Al(acac)(CH3)* → Al(CH3)* + acac* on Pt(111), acac: acetylacetonate / rev-vdW-DF2 (remark: DFT didn't follow the whole path) / d(Al–O) at the transition state for the bond being cleaved: 2.65 Å / imaginary frequency of the transition state (magnitude, rigid slab): 114 cm⁻¹ / net Bader charge on the adsorbate in the activated complex: 1.15 e / ΔZPE‡ (forward): -0.08 eV